Calculated properties

DD-r2SCAN predicts that Pt_Ga in zincblende GaAs (total spin moment of 1 μB in the 0 charge state and 0 μB in the -1 charge state) (remark: the spin is unsure; a lower electronic state was found; such values missed their lab check) has an emission width at 0 K (electron capture at charge 0) of 0.09 eV and an emission width at 0 K (hole capture at charge -1) of 0.11 eV. PBEsol on r2SCAN geometries predicts that Sn migration by the vacancy mechanism in TiAlN2 [I41/amd] (an ordered alloy, on N's site, paired with a vacancy of N) (remark: not checked against measurements; activation energies built on it missed their lab check) has a migration barrier (along [010]) of 3.48 eV, a upper bound on the migration barrier (in all three dimensions) of 3.52 eV and a top of the highest hop in which the guest moves (above the lowest guest-vacancy pair) of 2.03 eV. r2SCAN ΔSCF on HSE06+D3(BJ) geometries gives an O atom (bonded to 1 H at 0.96 Å and 2 Al at 1.82 to 1.88 Å; 0.5 Å from the defect's centre; 1.9 Å into the amorphous Al2O3 from the interface) at an O dangling bond (backed by two Al) with added H (charge 0; 1.7 Å into the amorphous Al2O3 from the interface) in a stack of amorphous Al2O3 on monolayer MoS2 (remark: atoms' shifts narrowly missed their lab check; one small model of the interface; includes a wider rearrangement of the stack) a core-level O 1s binding-energy shift (relative to the mean line inside the amorphous Al2O3 without the defect) of 1.70 eV. r2SCAN+rVV10 predicts that the band of the Si-Si stretch of Si bonded to C, two Cl and Si (mixed with the symmetric Si-Cl stretch of Cl bonded to Si; motion of the slab's own bonds; one mode per cell) at the reacting site after the step Si-H* + Si(nPr)Cl3 → Si-Si(nPr)Cl2* + HCl on hydrogen-terminated silicon (100)-(2×1) with one hydrogen atom at each end of every dimer (1.2 nm² surface cell) (remark: not checked against measurements; this method's intensities are noisy on Si and Ge, and weak ones by twofold or more; the product may have lower forms) has an infrared intensity (per cell, field normal to the surface) of 0.5 km/mol. DFT-PBEsol predicts that the band of the bend of OH bonded to Mo and Si (one mode per cell) at the reacting site before the step O-H* + O-MoCl4* → (O)2MoCl3* + HCl (earlier: MoCl5 binds at O-H and loses Cl as HCl) on amorphous SiO₂ with 4.1 OH/nm² (1.5 nm² surface cell) (remark: such values missed their lab check in r2SCAN+rVV10; one small patch, and a learned potential made the glass) has a harmonic wavenumber of 1261 cm-1. rev-vdW-DF2 predicts that CpH adsorbed on Sc/Si-terminated ScSi(010) (axes c < a < b) has a zero-point energy change on adsorption of -0.06 eV, a net Bader charge on the adsorbate of -1.14 e, a work function change on adsorption (one adsorbate per 1.16 nm²) of 0.02 eV and a highest harmonic wavenumber of the adsorbate of 3015 cm-1. r2SCAN+rVV10 gives Ta on pristine free-standing 1L h-BN (single atom) (at its landing site) (remark: this method missed its lab check) a distance from the sheet's mid-plane of 2.29 Å. r2SCAN+rVV10 predicts that SiH2(NMe2)2 adsorbed on hydroxylated anatase TiO2(001), with 4.7 terminal OH per nm² (coverage 0.78 per nm², intact) (remark: the real surface's reconstruction is left out) has a net Bader charge on the adsorbate of 0.35 e and a vacuum level shift on adsorption of -0.69 eV. ωB97M-V/SMD//B3LYP-D4 with no outer waters and a literature proton hydration energy gives the reaction [SnCl₃(OH)₃]²⁻ + Cl⁻ + H⁺ ⇌ [SnCl₄(OH)₂]²⁻ + H₂O in aqueous solution (remark: not checked against measurements, and ωB97M-V/SMD's mean absolute error on binding constants is 8.1 log units) a log10 of the equilibrium constant at 25 °C of 9.1 and a standard Gibbs energy of reaction at 25 °C of -52.2 kJ/mol. ωB97M-V/SMD//B3LYP-D4 gives the second TS in the Si-Sn bond-breaking reaction of the SiGeSn model cluster SiF₃-SnH₃ with HF₂⁻(aq) (3 further explicit waters, etchant at 1 mol/L, associative path; at this point: Si-F forms and H transfer) a Si-Sn Wiberg bond order (bond to the leaving group) of 0.84, an intrinsic atomic orbital charge on the central Si of 1.66 e, an intrinsic atomic orbital charge on the leaving Sn of 0.34 e and a Si-F Wiberg bond order (forming bond) of 0.14. rev-vdW-DF2 gives RuBr3 [P63/mcm] (remark: not checked against measurements; has imaginary modes; open d shells are described poorly without a U) an energy of formation (from solid Ru and Br₂ gas) of -0.53 eV/atom. RPBE on rescaled rev-vdW-DF2 geometries predicts that the Si-terminated tetragonal MoSi₂(112) surface with one Si atom at 0.5 Å depth replaced by Nb (structural relaxation displaces niobium from the site) (remark: the same calculation in rev-vdW-DF2 missed its lab check on pure metals) has a substitution energy (Nb taken from solid Nb, Si returned to solid Si) of 0.94 eV and a segregation energy (from the like site 4.4 Å deep, negative if this site is favored) of -0.59 eV. r2SCAN+rVV10 gives vacancy-compensated Mg-doped Pca2₁ ZrO₂, Mg on 3.12% of cation sites and vacancies on 1.56% of O sites ((001) film, equibiaxial strain +1%, one SQS realization, cell contents Zr₃₁MgO₆₃) a density of 5.828 g/cm³ and an effective polar phonon frequency of 294 cm-1. DFT-r2SCAN gives an O atom (bonded to 2 In and 2 Zn at 2.01 to 2.16 Å) in In-Zn-O in the amorphous phase (In:Zn at. ratio 1:3) (quenched sample no. 3, free of defects) (remark: such values missed their lab check; a learned potential made the glass) a quadrupole coupling C_Q of ¹⁷O of -2.06 MHz and a field-gradient asymmetry η of 0.75. scalar-relativistic r2SCAN gives an isolated pair of neutral B and Ca atoms (lowest electronic state found, the interaction energy over the bare nuclei's repulsion) (remark: not checked against measurements) a screening function (0.8 Å apart) of 0.0379, a screening function (0.9 Å apart) of 0.0259, a screening function (1 Å apart) of 0.0178, a screening function (1.1 Å apart) of 0.0124, a screening function (1.2 Å apart) of 0.00895 and a screening function (1.3 Å apart) of 0.00659. r2SCAN+rVV10//rev-vdW-DF2 predicts that the reaction C2H5* → C2H4* + H* on Si-terminated C54-TiSi2(111) (remark: not checked against measurements) has a reaction energy (each species adsorbed separately) of 0.37 eV. rev-vdW-DF2 on r2SCAN+rVV10 geometries gives the reaction Si-O + H2O → Si-OH + H-O of one molecule with one Si-O bond in amorphous-phase CaMgSi₂O₆ (at one typical 1.68 Å bond of the attacked SiO4 unit, leaving O shared by 2 Si and 1 Ca, its other bonds at 89° and 124° to this one) (remark: barely checked against measurements; a learned potential made the glass; other bonds change too; probably about 0.2 eV too low, to judge by coupled cluster on molecules; the search is unsure in glasses with a metal; includes the molecule's move from another atom, where it may react more easily) an activation barrier (from the molecule's lowest state beside the bond) of 0.75 eV. ωB97X-D3(BJ) predicts that gaseous Hf(SH)3⁺ (singlet, cation of: tris(sulfanyl)hafnium) has a Hf-S distance (center to ligand) of 2.352 Å and a S-Hf-S angle of 113 degrees. DFT-r2SCAN predicts that an O atom (bonded to 1 Ga and 2 Zn; 1.67 Å from the defect) at interstitial H (charge -1; as a hydroxyl; nearest metals Zn at 2.4 Å, Ga at 2.5 Å, Ga at 2.7 Å, Zn at 2.9 Å and Zn at 2.9 Å) in InGaZnO₄ with an amorphous structure (remark: such values missed their lab check; a learned potential made the glass; it may ionize in a larger cell; metals trap two of the electrons, and in HSE06 such forms are almost never as stable as charge +1) has a quadrupole coupling C_Q of ¹⁷O of 3.98 MHz and a field-gradient asymmetry η of 0.79. optB88-vdW//rev-vdW-DF2 predicts that the reaction MoO(NH)(OH)Cl2* → MoO(OH)Cl2* + NH* on Mo/N-terminated β-Mo2N(001) (remark: this method puts whole depositions too far uphill) has a reaction energy (each species adsorbed separately) of -0.77 eV. HSE06-D3//r2SCAN+rVV10 predicts that HBr adsorbed on hydroxylated monoclinic HfO₂(1̄11) with 2.3 × 10¹⁴ terminal and 2.3 × 10¹⁴ bridging OH per cm² (coverage 0.76 per nm², reacted: split into Br (on Hf) and H (on O), 1 Br-H bond opened) (remark: not checked against measurements; other products may be lower) has a reactive adsorption energy from the gas (negative if exothermic) of -1.96 eV. a collision-limit estimate on ωB97M(2)//PBE0-D3(BJ) predicts that the gas-phase reaction Hf(OMe)3(OEt) → Hf(OMe)2(OEt) + OMe (remark: not checked against measurements) has a log10 of an upper bound on the high-pressure rate constant in s⁻¹ (200 °C) of -33.7, a log10 of an upper bound on the high-pressure rate constant in s⁻¹ (300 °C) of -24.3 and a log10 of an upper bound on the high-pressure rate constant in s⁻¹ (400 °C) of -17.7. r2SCAN on r2SCAN+rVV10 geometries gives a surface Ir atom (bonded to 9 Ir, and to Cl of the adsorbate; 1.2 Å below the adsorbate-free surface's top heavy atom; one of 2 alike) beside reacted SiHCl3 (split into Cl2Si (on Ir and O), H (on O) and Cl (on Ir)) on (111) surface of iridium with 25% of its fcc hollows occupied by oxygen in a 2×2 superstructure (surface concentration Γ = 0.98 nm⁻²) (remark: other products may be lower) a Bader charge of Ir (ground state) of 0.11 e, a Bader charge of Ir (with the core hole, counting its charge) of -0.06 e and a range of the initial-state Ir 4f7/2 shifts over the like atoms (highest less lowest) of 0.18 eV. PBEsol on r2SCAN geometries gives titanium interstitial in amorphous Ti₃₅Al₁₅N₅₀ (relaxed from the largest voids, site-averaged) (remark: the same calculation in r2SCAN missed its lab check; a learned potential made the glass; the glass settled further at some sites; some hops end in hardly any well; some hops don't start from their lowest state; single hops understate the barrier to diffusion) a barrier of the easiest single hop of 1.99 eV and a solution energy at the easiest hop's saddle (against bulk Ti) of 0.35 eV.